Computed values

1. Ag3LiO2 (space group Pn-3m, No. 224): MACE-MPA-0 (machine-learned potential) (remark: doubtful: the cell and its end members may not have kept one structure) enthalpy of mixing ΔH_mix from the Fm-3m end members Li2O and Ag2O 111.1 meV/atom
2. Li7AgO4 (space group P-43m): HSE06 (remark: doubtful: it includes the strain energy of another functional's geometry) enthalpy of mixing ΔH_mix from the Fm-3m end members Li2O and Ag2O 85.14 meV/atom